Simulation summary

amorphous InGaZnO4 with a low mass density of 5.53 g cm⁻³, Ga atom (bonded to 4 O; to 5 O without the defect; 2.07 Å from the defect) at an O vacancy holding one H (charge +1; as H on metal; the missing O was bonded to 3 Ga and 1 Zn; nearest metals Ga at 2.1 Å, Zn at 2.2 Å, Ga at 2.4 Å, Ga at 2.5 Å and Ga at 3.1 Å) by DFT (r2SCAN) (remark: not checked against measurements; a learned potential made the glass; the structure isn't a minimum in HSE06; without the cell's charged background, about 0.2 eV higher per unit of positive charge; with the core hole its sign may differ) -> initial-state Ga 1s binding-energy shift (relative to its element's mean in the defect-free film) 0.42 eV, initial-state Ga 1s binding-energy shift (relative to the same atom without the defect) 0.52 eV